Computed values

compound	system	method	remark	result
amorphous SiBCN (hydrogen content 8 at.%, cell composition Si₂₈B₂₄N₅₄C₈H₁₀)	reaction Si-N + HBr → Si-Br + H-N of one molecule with one Si-N bond, at one 1.66 Å bond picked as typical, with the attacked Si bonded to 3 N and 1 C, and the leaving N to 1 B and 1 Si at an angle of 144° to the bond, in the product	r2SCAN+rVV10	the glass is a bond-switching model; other bonds change too; the molecule splits at another bond first; the attacked bond doesn't fully break	Si(attacked)–N(leaving) distance 1.77 Å; d(Si–Br) between the attacked atom and the Br from the molecule 2.81 Å; separation between the incoming molecule's Br and the transferred H 3.60 Å; interatomic distance between the departing N and the migrating H 1.02 Å
amorphous SiOCN (hydrogen content 11 at.%, cell composition Si₄₀O₄₀N₁₈C₁₀H₁₄)	reaction Si-N + H2S → Si-SH + H-N of one molecule with one Si-N bond, with the molecule beside the bond before reaction, for one typical 1.74 Å Si–N bond, attacked Si bonded to 2 O and 2 N, leaving N to 3 Si at 107° and 124° to the bond	r2SCAN+rVV10	the glass is a bond-switching model	Si(attacked)–N(leaving) distance 1.74 Å; d(Si–S) between the attacked atom and the S from the molecule 4.65 Å; separation between the incoming molecule's S and the transferred H 1.35 Å; interatomic distance between the departing N and the migrating H 5.56 Å